Ge8Te7S in R3m | r2SCAN+rVV10 | E_f -0.1 eV per atom
Tl4AuDy5(110) in P4/mmm, tetragonal | DFT-PBEsol | surface energy σ 1.0 J/m^2
orthorhombic copper zinc silicon sulfide | TASK | theoretical direct–fundamental bandgap difference (TASK) 0.00 eV
Pd2PbO4 in I4_1/a, tetragonal, gap: HSE06 | Meep, on PBEsol | mask-induced best-focus difference between two pitches 6.0 nm | image contrast of the mask's dense lines 98.4 %
Y3CBi(001) in Cmmm, orthorhombic | r2SCAN+rVV10 | surface energy σ 1.0 J/m^2
IrCe3I3 in I4_132, cubic | DFT-r2SCAN | magnetic moment per atom 0.4 μB/atom
Al2PdLi in Fm-3m, cubic | DFT-r2SCAN | mass per unit volume 4.96 g/cm3 | decomposition energy (negative if stable) -22 meV/atom | D(EF) 0.22 per eV per atom
CoZr4N2(023) in Cmcm, orthorhombic | DFT-r2SCAN | surface energy σ 2.0 J/m^2
Pb4RhRb in I4/mcm, tetragonal | r2SCAN, with independent particles | extinction coefficient k of the film at 365 nm 2.72 | 365 nm refractive index (RI) of the film 2.52
Al2Zn2O5 in R3m, rhombohedral | DFT-r2SCAN | E_f -2.5 eV per atom
pyroxene-type GaBiO3 | DFT-r2SCAN | highest principal lattice thermal conductivity (LTC) at room temperature from an r2SCAN phonon BTE calculation 4.01 W/(m K)
CuPd3Sc4 in P4/mmm, tetragonal | DFT-r2SCAN | r2SCAN resistivity of a square wire of width 8 nm at room temperature 17.9 micro-ohm cm